Calculated properties

Formula	Space group	System	Method	Remark	Result
BaAu2GaGe	P4/nmm	(100) surface, 9.2 Å film	DFT (LDA)	-	calculated band gap 0.0 eV
Br1 Te2 Th1 Tl1	P2_1/m, monoclinic	(001) surface plane, film thickness 9.1 Å	DFT (PBEsol)	-	electron affinity 4.1 eV
Bi3 S6 Sc1	P2_1/m, monoclinic	-	DFT (PBEsol)	-	bulk modulus 47 GPa
aluminum diboride	P6/mmm, hexagonal	Sn_Al, sublattice concentration 1/8	DFT (PBEsol)	-	density of states within about 0.4 eV of the Fermi level 0.145 states/eV per atom
Br2 Cl4 Cs2 V1	I4/mmm, tetragonal	Sr_Cs, sublattice concentration 1/8	DFT (r2SCAN)	doubtful: the reference from which the result counts may be unsound	substitution energy -3.1 eV
O8 Sn1 V3	P2, monoclinic	v_O^× (site 3 of 4), 24-site supercell	DFT (PBEsol)	-	density of states within about 0.4 eV of the Fermi level 0.460 states/eV per atom; spin polarisation near the Fermi level 88.80 %; net spin moment of the cell 8 μB; largest spin moment on one atom 1.418 μB
Cu4 Ga1 Y1	Cmmm, orthorhombic	Y_i^×, 36-atom supercell, elemental reference states	hybrid DFT (HSE06)	doubtful: it includes the strain energy of another functional's geometry	formation energy 3.0 eV
Mn6 Ni1 Pd1 Pt2	P4mm, tetragonal	-	PET-OMat-S (machine-learned potential)	-	volume 14 Å³ per atom